1. 4H-SiC in P6_3mc, hexagonal, zinc substituting for silicon, 4H polytype, charge -1, spin 1/2, on the hexagonal site of Si, about Cs symmetry, nucleus: C with 4 Si at 1.88 to 1.89 Å, 2.94 Å from the atom with the most spin: r²SCAN on HSE06 geometries (remark: in a test radical the isotropic part was over 25% off the all-electron value) carbon-13 contact hyperfine coupling 11.7 MHz, dipolar ¹³C hyperfine coupling constant T (A∥ = a_iso + 2T) 4.13 MHz
2. C in Fd-3m, O on C's site, charge +1, spin 1/2, about C3v symmetry, nucleus: C with 4 C at 1.48 to 1.54 Å, 1.48 Å from the atom with the most spin, mean of 3 alike: r²SCAN on HSE06 geometries (remark: in a test radical the isotropic part was over 25% off the all-electron value) carbon-13 contact hyperfine coupling -28.1 MHz, dipolar ¹³C hyperfine coupling constant T (A∥ = a_iso + 2T) 1.15 MHz
3. quartz (SiO2) in P3_221, trigonal, carbon substituting for silicon adjacent to carbon substituting for oxygen, charge +1, spin 1/2, about C1 symmetry, nucleus: C with 1 O at 1.33 Å, 1 C at 1.45 Å and 1 Si at 1.93 Å, part of the defect and with the most spin: DD-PBE0 on HSE06 geometries carbon-13 contact hyperfine coupling 97.5 MHz, dipolar ¹³C hyperfine coupling constant T (A∥ = a_iso + 2T) 61.9 MHz, local spin population from Voronoi analysis 0.617 electrons